| Formula | Space group | System | Method | Remark | Result | experiment |
|---|---|---|---|---|---|---|
| a-TiO$_2$ with an OH site density of 4.1 sites/nm² | - | reaction BuPO3H2* → BuPO3H2 at a full inhibitor layer of butylphosphonic acid (bound by BuPO3H2 + OH* → PC4H10O3* + H2O; 3.4 per nm²), 1.46 nm² cell | optB88-vdW//r2SCAN+rVV10 | r2SCAN+rVV10 missed its lab check on layers' densities and losses; from a constrained structure, not a true saddle; one patch of a glass that a learned potential made | energy barrier to reaction 0.04 eV | - |
| SiH$_3$N(CH$_3$)$_2$(ads) → N(CH$_3$)$_2$(ads) + SiH$_3$(ads) on PtSi(011) with Si termination, axes b < a < c | - | - | rev-vdW-DF2 | this method missed its lab check | reaction barrier measured from the adsorbed reactant 0.46 eV; energy of the activated complex relative to the reactant in the gas phase -0.93 eV | - |
| hydroxylated monoclinic HfO$_2$ ($\bar{1}$11) facet with 2.3 terminal OH and 2.3 μ-OH groups per nm² | - | surface Hf atom (bonded to 6 O, and to S of the adsorbate; 1.8 Å below the adsorbate-free surface's top heavy atom) beside intact adsorbed BuSH, coverage 0.76 per nm² | r2SCAN ΔSCF on r2SCAN+rVV10 geometries | its lab check passed, but had no case like this; its calibration, in a metal, may not carry over; less sure for a transition metal in a compound | Hf 4f7/2 XPS peak position on a binding-energy scale zeroed at the adsorbate-free surface's vacuum level and calibrated with one measured line 21.40 eV | - |
| thermal ALD of CoAl on Al/Co-terminated CoAl(110) from Co(iPr-dad)2, then Al(N(CH3)2)3, then H2 | - | doses: 10 Pa for 2 s then 100 Pa for 10 s then 100 Pa for 10 s, with 5 s purges, iPr-dad: 1,4-diisopropyl-1,4-diazabutadiene | a mean-field microkinetic model on r2SCAN+rVV10//rev-vdW-DF2 (worse than guessing on published processes) | this model missed its lab check; the model has no sink for the precursor's carbon, so any that stays limits growth; the slab's lower magnetic state isn't used; self-limited growth, off the film's composition, with solid AlN favoured | net number of Al atoms deposited per unit area per cycle at 400 °C 5.9 atoms/nm²; net number of Co atoms deposited per unit area per cycle at 400 °C 0.32 atoms/nm² | - |
| the aqueous cleavage of the Si-N bond of Si(NHSiH3)(NH2)2-NHSiH3 (a cluster model of silicon nitride) by water (helped by H3PO4) | - | 3 further explicit waters, etchant at 1 mol/L, associative path | ωB97M-V/C-PCM//B3LYP-D4 | this method missed its lab check | ΔG(INT4) vs. separated reactants (adduct, 25 °C) 13.2 kJ/mol; Gibbs free energy of the fifth intermediate (adduct) relative to the separated reactants at 25 °C -11.3 kJ/mol; Gibbs energy of the sixth activated complex (Si-N cleavage) minus the summed Gibbs energies of the isolated reactants at 25 °C -9.4 kJ/mol; Gibbs free energy change from the separated reactants to the product complex at 25 °C -45.2 kJ/mol | - |
| gaseous RhH2F⁻ | - | anion of: fluorodihydridorhodium | ωB97M-V//ωB97X-D3(BJ) | - | ground-state multiplicity 2 | - |
| substitutional Cl at the O site in amorphous InGaZnO$_4$ | - | at an O site originally bonded to Ga at 1.89 Å, Ga at 1.89 Å, In at 2.20 Å | DD-PBE0 | a learned potential made the glass; not checked against measurements; one site in one model | E$_{CBM}$ - E(+/-) -0.39 eV | - |
| α-quartz SiO2 | P3221 | Hf on Si's site next to a vacancy of O, net spin 0 μB at charge 0 and 1 μB at charge -1 | DD-r2SCAN | the same atoms are lower as another defect; such values missed their lab check | Franck–Condon shift d$_{FC}$ in charge state 0, from the geometry of charge state -1 1.10 eV; S$_{HR}$ in charge state 0, from the geometry of charge state -1 25; effective phonon frequency ħΩ for charge state 0 in the 0/-1 configuration coordinate diagram 34 meV; Franck–Condon shift d$_{FC}$ in charge state -1, from the geometry of charge state 0 1.08 eV; S$_{HR}$ in charge state -1, from the geometry of charge state 0 24; effective phonon frequency ħΩ for charge state -1 in the 0/-1 configuration coordinate diagram 35 meV | - |
| In-Zn-O in the amorphous phase (In:Zn at. ratio 1:1) | - | O atom (bonded to 2 In and 2 Zn at 1.90 to 2.21 Å), defect-free, quenched sample 1 | LAK on r2SCAN geometries | such values missed their lab check; a learned potential made the glass | C_Q(¹⁷O) 2.54 MHz | - |
| diamond cubic Si | Fd-3m | Zr on Si's site, in its lowest form at each charge | r2SCAN | - | lowest principal value of the force dipole tensor at defect charge q = 0 (positive when it dilates the crystal) -7.4 eV; intermediate principal elastic dipole component, charge 0 (sign convention: positive = expansive) 9.7 eV; P$_1$ in the 0 charge state (elastic dipole principal values ordered P$_1$ ≥ P$_2$ ≥ P$_3$, positive for dilatation of the crystal) 9.7 eV | - |
| ligand substitution in aqueous medium according to [Cu(H$_2$O)$_4$]⁺ + CH$_2$N$_5$⁻ → [Cu(CH$_2$N$_5$)(H$_2$O)] + 3 H$_2$O | - | ligand, in any protonation state: 5-aminotetrazolate | ωB97M-V/SMD//B3LYP-D4 with 12 explicit outer waters plus a DLPNO-CCSD(T) correction found without them | the same calculation in ωB97M-V/SMD missed its lab check; the method's mean absolute error on like measurements is 2.3 log units | base-10 logarithm of the binding constant K at 25 °C 9.7 | - |
| Cu(100) slab with a single B-for-Cu substitution at 1.8 Å depth | - | - | rev-vdW-DF2 | this method missed its lab check on pure metals | substitution energy E$_{sub}$ with BH$_3$ gas minus 3/2 H$_2$ as the B reservoir and solid Cu as the Cu reservoir 0.49 eV; solute segregation energy (zero at the corresponding site 5.4 Å deep, negative where this site is more stable) -0.24 eV | - |
| 4H-SiC | P63mc | C on Si's site next to a vacancy of Si, 4H polytype, charge -3, spin 1/2, on the hexagonal site of Si and the quasi-cubic site of Si, about Cs symmetry, nucleus: C with 1 C at 1.67 Å and 3 Si at 1.92 to 1.94 Å, 2.6 Å from the atom with the most spin, mean of 2 alike | HSE06 | - | ¹³C isotropic hyperfine parameter a$_{iso}$ 16.1 MHz; ¹³C anisotropic hyperfine parameter b (A∥ = a + 2b) 1.83 MHz; N↑ − N↓ in the atom's Voronoi cell 0.015 electrons; s-orbital spin population in the atom's PAW sphere 0.002 electrons; site-projected net spin of p character (PAW sphere) 0.008 electrons | - |
| In1 P1 | F$\bar{4}$3m | in tension along [110], other stresses relaxed | r2SCAN | this method missed its lab check | ideal tensile strength σ$_{ideal}$ at the first Cauchy stress maximum 11.5 GPa; ratio of theoretical strength to Young's modulus (σ$_{th}$/E) 0.125 | - |
| In-Zn-O in the amorphous phase (In:Zn at. ratio 1:3) | - | In atom (bonded to 5 O and 1 H; to 6 O without the defect; 2.42 Å from the defect) at an O vacancy holding two H (charge +2; as one H on metal and a hydroxyl; the missing O was bonded to 1 In and 3 Zn; nearest metals Zn at 1.9 Å, Zn at 1.9 Å, In at 2.4 Å, Zn at 2.5 Å and Zn at 3.0 Å) | LAK on r2SCAN geometries | such values missed their lab check, which had only other elements; a learned potential made the glass; the sign means little, as η is near 1 | ¹¹⁵In NQCC (C_Q) -209 MHz | - |
| decomposition of surface-bound CH$_3$CH$_2$C to surface-bound CH$_3$CHC and hydrogen adatom on Mo(321) | - | - | r2SCAN+rVV10//rev-vdW-DF2 | not checked against measurements | reaction energy with each species adsorbed separately -0.68 eV | - |
| gas-phase dissociative electron attachment e⁻ + Si(OMe)3(StBu) → Si(OMe)2(StBu)⁻ + OCH3 | - | - | PBE0-D3(BJ)//ωB97X-D3(BJ) | not checked against measurements | thermodynamic threshold energy at 0 K 3.23 eV | - |
| Co1 P1 W1 | Pnma | r2SCAN structure, axes b < a < c | PBEsol + Boltzmann transport with a constant mean free path | the same calculation in r2SCAN missed its lab check; the mean Hall coefficient's sign depends on the scattering that is assumed; so anisotropic that a polycrystal's value can lie far from the mean | ordinary Hall coefficient for B ∥ a and ω$_{cτ}$ ≪ 1 at 295 K (R$_H$ < 0 for electrons) 1.42 ×10⁻¹⁰ m³/C; ordinary R$_H$ at 295 K (H ∥ b, low-field limit, negative if electron-like) -2.81 ×10⁻¹⁰ m³/C; low-field ordinary Hall coeff. (295 K, B ∥ c, n-type negative) -0.982 ×10⁻¹⁰ m³/C; directional mean of the ordinary Hall coefficient for ω$_{cτ}$ ≪ 1 at 295 K (R$_H$ < 0 for electrons) -0.790 ×10⁻¹⁰ m³/C | - |
| Au | Fm$\bar{3}$m | - | PBEsol | - | crystal binding energy relative to isolated atoms 3.73 eV atom⁻¹ | cohesive energy = 3.81 eV per atom (fcc) |
| aqueous reaction Sn(OH)$_3$-OSi(OH)$_3$ + HCl (Sn–O cleavage, Sn silicate cluster model) | - | 3 further explicit waters, etchant at 1 mol/L, its parts already together, a path on which the metal first binds the new group | ωB97M-V/SMD//B3LYP-D4 | this method missed its lab check; includes the metal's uptake of water; the metal may hold too few waters; forms with a further bridge, which can be much lower, were left out | ΔG$_{RC}$ relative to isolated reactants (T = 25 °C) -68.2 kJ/mol; ΔG of TS1 for Sn-Cl bond formation at 25 °C with respect to the separate reactants -33.3 kJ/mol; Gibbs free energy of the first intermediate (bond intact, new non-water ligand on the metal) relative to the separated reactants at 25 °C -89.1 kJ/mol; G(TS2, 2 H transfers) − G(separated reactants) at 25 °C -50.7 kJ/mol; free energy of intermediate 2, with the bond unbroken and a new non-aqua ligand on the metal centre, relative to the isolated reactants at 25 °C -57.7 kJ/mol; TS3 free energy vs. free reactants (Sn-O bond rupture, 25 °C) -37.6 kJ/mol | - |
| the gas-phase reaction Si(NHEt)(NMe2)3 → Si(NH2)(NMe2)3 + C2H4 | - | - | transition-state theory on ωB97M-V//PBE0-D3(BJ) | not checked against measurements | log10 of the high-pressure-limit rate constant in s⁻¹ at 200 °C -18.9; log10 of the high-pressure-limit rate constant in s⁻¹ at 300 °C -13.3; log10 of the high-pressure-limit rate constant in s⁻¹ at 400 °C -9.3 | - |
| Pt(111) with 0.9 F/nm² on the terrace | - | etch step *PtF2 + *F → PtF3(g) (the Pt is an adatom, and takes F from the terrace), 1.07 nm² cell | r2SCAN+rVV10 | its electronic state is in doubt | r(Pt-F) at the TS, bond formed 2.19 Å; r(Pt-F) at the TS, bond broken 2.49 Å; lower limit of the imaginary vibrational frequency at the transition state 192 cm^-1 | - |
| an isolated pair of neutral Fe and Nb atoms | - | lowest electronic state found, relative to the separate atoms | scalar-relativistic ωB97M-V | not checked against measurements | interatomic potential at 1.2 Å 30.55 eV; interatomic potential at 1.3 Å 16.39 eV; interatomic potential at 1.4 Å 8.067 eV; interatomic potential at 1.5 Å 3.476 eV; interatomic potential at 1.6 Å 1.176 eV; interatomic potential at 1.8 Å -0.631 eV | - |
| reaction Al(CH3)* → Al* + CH3* on Al-terminated RuAl(100) | - | - | RPBE//rev-vdW-DF2 | this method puts whole depositions too far uphill | reaction energy with each species adsorbed separately -0.32 eV | - |
| Ta | Im$\bar{3}$m | oxygen interstitial, most stable site, O next to 6 Ta, O taken from H2O with release of H2 | RPBE on rescaled r2SCAN geometries | the same calculation in r2SCAN missed its lab check on heats of solution | heat of solution without zero-point correction -0.91 eV; solution energy E$_{sol}$ with r²SCAN ZPE -1.12 eV | - |
| loss of Cl⁻ from gaseous HfCl$_3$(OSiH$_3$)⁻ to give HfCl$_2$(OSiH$_3$) | - | - | ωB97M-V//ωB97X-D3(BJ) | not checked against measurements | dissociation energy (T = 0 K) 2.57 eV | - |
| reaction Ru(hfac)* + O* → Ru* + CF3C(O)2CHC(CF3)O* on Ru(0001) | - | hfac: hexafluoroacetylacetonate | rev-vdW-DF2 | the saddle is only one stage's, and another may be higher; a lower path, on which other bonds change too, may exist; the barrier may be far too high, as the path may not begin at the reactant's lowest pose; DFT didn't follow the whole path | r(Ru···O) of the scissile bond in the transition structure 3.17 Å; C-O bond length in the transition state (forming bond) 1.45 Å; absolute value of the transition-state imaginary frequency, frozen slab 45 cm^-1; net Bader charge of the adsorbate at the transition state -1.58 e; ZPE correction to the forward barrier 0.03 eV | - |
| β-Si$_3$N$_4$ | - | carbon interstitial, net spin 1 μB at charge -1 and 0 μB at charge -2, in a metastable form at charge -2 | HSE06 | one vibration describes it poorly; such barriers missed their lab check, and real ones can be far lower | ΔE$_b$ for electron capture, q = -1 (classical, from potential energy curves along the configuration coordinate) 0.81 eV; Marcus barrier for electron capture in charge state -1 0.07 eV; Marcus hole-capture barrier, q = -2 1.15 eV | - |
| polar orthorhombic (Pca21) ZrO2 with Al on 6.25% of the cation sites and compensating vacancies on 1.56% of the O sites | - | (001) film at 0% biaxial strain, one quasi-random Zr30Al2O63 cell, uniform polarization reversal with the polar and spacer layers swapping roles | HSE06 on r2SCAN+rVV10 geometries | not checked against measurements | ΔE$_{sw}$ (switching barrier) 21.0 meV per formula unit | - |
| SnO2 (P42/mnm) with Ta on 6.25% of the Sn sites (1.7×10²¹ cm⁻³) | - | periodic array of neutral dopants, at the undoped r2SCAN lattice, no spin-orbit coupling | TASK on r2SCAN geometries | the same calculation in HSE06 missed its lab check; dopant states pin the Fermi level, so the carrier count is an estimate | rigid-band blue shift of the absorption edge of the undoped host at the same electron density 1.485 eV; optical effective mass for the same electron doping modeled by a rigid Fermi-level shift in the undoped host 0.424 mₑ; ħω_p (unscreened, undoped host in the RBA, equal electron density) 2.04 eV | - |
| In-Zn-O in the amorphous phase (In:Zn at. ratio 5:1) | - | In atom (bonded to 6 O at 2.11 to 2.50 Å), defect-free, quenched sample 2 | LAK on r2SCAN geometries | such values missed their lab check, which had only other elements; a learned potential made the glass; the sign means little, as η is near 1 | ¹¹⁵In NQCC (C_Q) -272 MHz | - |
| m-phase HfO$_2$ (P21/c) containing lutetium at 12.5% and tantalum at 12.5% of all cations | - | stress-free, one quasi-random Hf24Lu4Ta4O64 cell | r2SCAN+rVV10 | not checked against measurements | energy difference from the polar Pca2_1 phase, E − E(Pca2_1) -31.8 meV per formula unit | - |